Calculated properties

hybrid DFT (HSE06) gives an O vacancy with added H and F near the interface of orthorhombic Hf0.5Zr0.5O2(100) on amorphous SiO2 (0.3 Å from interface 1, on the orthorhombic Hf0.5Zr0.5O2 side) (remark: one site in one model; this method missed its lab check) a (+2/0) charge transition level above the VBM of orthorhombic Hf0.5Zr0.5O2 of 3.59 eV and a (0/-2) charge transition level above the VBM of orthorhombic Hf0.5Zr0.5O2 of 5.08 eV.